First-principles data

isotropic Eliashberg theory in r2SCAN gives Ti3GeN2 (P63/mmc, no. 194) a superconducting transition temperature from isotropic Eliashberg theory of 3.1 K.

r2SCAN+rVV10 gives the (103) surface of BaPb2Bi2 (I4/mmm) (remark: perhaps lowered by a distortion) a surface energy of 0.4 J/m².